Computed values

Compound & Space group & Case & Method & Remark & Result \\
\hline
ferroelectric orthorhombic HfO$_2$ & - & titanium–oxygen complex (Ti$_{Hf}$–O$_{i}$) & HSE06 hybrid DFT & Ti_Hf–O_i(-6) may not be converged & binding energy of the complex (energy released on pairing) for Ti$_{Hf}$′′ + O$_{i}$′′ + 2 e⁻ -> (Ti$_{Hf}$–O$_{i}$)′′′′′′ 0.02 eV \\
monoclinic ZrO$_2$ & P2$_1$/c & calcium–vacancy complex (Ca$_{Zr}$–Va$_{O}$) & HSE06 hybrid DFT & - & binding energy of the complex (energy released on pairing) for Fermi level in the middle of the gap 1.45 eV; binding energy of the complex (energy released on pairing) for Fermi level at the conduction band minimum -0.18 eV \\
beta-Ga2O3 & C2/m & In on Ga's site next to N on O's site & HSE06 hybrid DFT & In_Ga–N_O(+4) can rearrange into a lower defect; In_Ga–N_O(+4) has rearranged away from the named sites; In_Ga–N_O(+4) may not be converged; the host may rearrange around In_Ga–N_O(+4) & binding energy of the complex (energy released on pairing) for In$_{Ga}^{×}$ + N$_{O}^{••••}$ -> (In$_{Ga}$–N$_{O}$)$^{••••}$ -1.65 eV \\
alpha-quartz SiO$_2$ & - & magnesium–sulfur complex (Mg$_{Si}$–S$_{O}$) & r2SCAN meta-GGA & the host may rearrange around Mg_Si(+1); a lower state of Mg_Si(+1) may be missing & binding energy of the complex (energy released on pairing) for Mg$_{Si}^{•}$ + S$_{O}^{•}$ -> (Mg$_{Si}$–S$_{O}$)$^{••}$ 6.07 eV \\
wurtzite GaN & - & carbon–lithium complex (C$_{N}$–Li$_{i}$) & r2SCAN meta-GGA & - & binding energy of the complex (energy released on pairing) for C$_{N}^{×}$ + Li$_{i}^{•}$ -> (C$_{N}$–Li$_{i}$)$^{•}$ 0.20 eV; binding energy of the complex (energy released on pairing) for C$_{N}$′ + Li$_{i}^{•}$ -> (C$_{N}$–Li$_{i}$)$^{×}$ 0.66 eV \\
ordered Hf$_{0.5}$Zr$_{0.5}$O$_2$ & Pc & magnesium–scandium complex (Mg$_{Hf}$–Sc$_{Hf}$), long-range-ordered alloy & r2SCAN meta-GGA & the host may rearrange around Mg_Hf–Sc_Hf(+1); the host may rearrange around Mg_Hf(+1); a lower state of Mg_Hf(+1) may be missing & binding energy of the complex (energy released on pairing) for Mg$_{Hf}^{•}$ + Sc$_{Hf}^{×}$ -> (Mg$_{Hf}$–Sc$_{Hf}$)$^{•}$ 0.98 eV \\